[vdW-DF3-opt1] NbWMn₄ (No. 164), +2% isotropic strain within the (0001) plane: theoretical band gap = 0.00 eV
[r2SCAN+D3(BJ)] C₂H₆Zn (No. 14): mean electron mass = 0.83 electron masses
[HSE06 hybrid DFT] RbLiH₂Br₂Cl₂ (No. 5), C2 ordered phase, 22% dissimilar pairs: energy of formation = -1.16 eV per atom
[TASK] Ca₃Ga₂O₆ (No. 139), +1% axial strain in the [100] direction: theoretical smallest direct gap = 3.999 eV
[GGA-PBEsol] Cu₄SnGeTe₆ (No. 8), -0.5% axial strain in the [010] direction: density of states within about 0.4 eV of the Fermi level = 0.236 states/eV per atom, energy relative to the unstrained cell = 0.158 meV/atom, uniaxial stress, positive in tension = -0.347 GPa
[r2SCAN meta-GGA] Mg₂Sc₃MnS₈ (No. 166), at a pressure of 2 GPa: density of states within about 0.4 eV of the Fermi level = 0.139 states/eV per atom, spin polarisation near the Fermi level = 99.95 %, largest spin moment on one atom = 3.722 μB
[SevenNet-l3i5 (machine-learned potential)] K₂NaLaF₆ (No. 87), -1.5% isotropic strain within the (001) plane: volume = 18.3 Å³ per atom
[r2SCAN+D3(BJ)] WReS₂Se₂ (No. 156): lattice constant a = 3.245 Å, lattice constant c = 12.55 Å, density = 8.590 g/cm³, mean distance to the nearest neighbour = 2.438 Å
[vdW-DF-C09] In₂Ga₂SSe₃ (No. 6) (remark: doubtful: it includes the strain energy of another functional's geometry): energy of formation = -0.56 eV per atom
[AM05+SOC] C₄H₁₂AgN₂O₆ (No. 15): density of states within about 0.4 eV of the Fermi level = 0.109 states/eV per atom
[PET-MAD-S 1.6 (machine-learned potential)] CaTl₂Po₄ (No. 139): shear modulus (Hill average) = 9.81 GPa, Young's modulus (Hill average) = 26.46 GPa, Poisson's ratio (Hill average) = 0.349
[r2SCAN meta-GGA] Li2ThN2 (P-3m1): bulk modulus = 120 GPa
[SevenNet-l3i5 (machine-learned potential)] MnAgF6 (R-3): shear modulus (Hill average) = 11.23 GPa, Young's modulus (Hill average) = 28.89 GPa, elastic constant C11 = 31.77 GPa, elastic constant C12 = 9.74 GPa, elastic constant C13 = 20.79 GPa, elastic constant C33 = 52.65 GPa
[r2SCAN meta-GGA] Cs₃TiF₆ (No. 139): reflectance at 589 nm = 4.729 %, refractive index at 589 nm = 1.556, extinction coefficient at 589 nm = 0.008, refractive index at 193 nm = 1.707, extinction coefficient at 193 nm = 0.166
[r2SCAN+rVV10] In₂AlP₃ (No. 12): volume = 19.5 Å³ per atom
[optB88-vdW] Hf₃Ge₂ (No. 127), -3.6% isotropic strain within the (001) plane: density of states within about 0.2 eV of the Fermi level = 0.726 states/eV per atom, energy relative to the unstrained cell = 38.81 meV/atom, mean in-plane stress, positive in tension = -9.915 GPa
[GGA-PBEsol] Pb5SnSTeSe4 (Cm): lattice constant a = 18.78 Å, lattice constant b = 4.313 Å, lattice constant c = 8.623 Å, density = 7.965 g/cm³, mean distance to the nearest neighbour = 2.984 Å, β of the conventional cell = 103.3 °
[SevenNet-l3i5 (machine-learned potential)] Pt5Cu (P-62m): bulk modulus = 206 GPa
[rVV10] C2H6N4Se2 (P21/c), +1% biaxial strain in the (001) plane: hole mass (harmonic mean over directions) = 1.257 m_e, energy relative to the unstrained cell = 0.205 meV/atom, mean in-plane stress, positive in tension = 0.286 GPa
[GGA-PBEsol] Cu₃NbS₄ (No. 121): elastic constant C33 = 109.3 GPa, elastic constant C44 = 18.06 GPa, Poisson's ratio (Hill average) = 0.415, longitudinal speed of sound in a polycrystal = 4.903 km/s, transverse speed of sound in a polycrystal = 1.866 km/s, elastic Debye temperature = 239.6 K
[GGA-PBEsol] CoPt₆In (No. 123) (remark: not the ground state): elastic constant C13 = 204.0 GPa, elastic constant C33 = 312.3 GPa, elastic constant C44 = 88.12 GPa, largest spin moment on one atom = 2.070 μB, magnetocrystalline anisotropy (positive for an easy axis) = 0.029 meV/atom, magnetocrystalline anisotropy per volume (positive for an easy axis) = 0.314 MJ/m³
[PBEsol+SOC] Fe3In (P63/mmc), spins parallel: density of states within about 0.2 eV of the Fermi level = 0.619 states/eV per atom, largest spin moment on one atom = 2.243 μB, largest orbital moment on one atom, in size = 0.058 μB
[r2SCAN meta-GGA] Ag₃Pd₂Sn (No. 5), at a pressure of 2.5 GPa: longest distance from Pd to its first shell of neighbours = 2.931 Å, change in volume = -1.943 %
[GGA-PBEsol] MnFe2Co4Pt2 (P3m1): lattice constant a = 2.616 Å, lattice constant c = 18.30 Å, density = 12.13 g/cm³, mean distance to the nearest neighbour = 2.468 Å, shortest distance from Fe to its first shell of neighbours = 2.427 Å, longest distance from Fe to its first shell of neighbours = 2.656 Å